DFT results

1. baddeleyite (O2Zr), Sc_Zr–La_Zr pair, charge -1, spin 1/2, about C1 symmetry, nucleus: Zr with 7 O at 2.03 to 2.35 Å, 3.84 Å from the atom with the most spin: r²SCAN on HSE06 geometries (remark: this charge is never the stable one; the isotropic part lacks core polarization; in a test radical the isotropic part was over 25% off the all-electron value) axial ⁹¹Zr hyperfine coupling b (A∥ = a + 2b) -2.43 MHz
2. HfZrO4 (space group Pc), Pt on Hf's site, polar orthorhombic phase, Hf and Zr in alternate (001) planes, charge +1, spin 1/2, about C1 symmetry, nucleus: Zr with 7 O at 2.01 to 2.38 Å, 2.38 Å from the atom with the most spin: PBEsol on HSE06 geometries (remark: hardly checked against measurements for such a metal; the isotropic part lacks core polarization) axial ⁹¹Zr hyperfine coupling b (A∥ = a + 2b) 0.19 MHz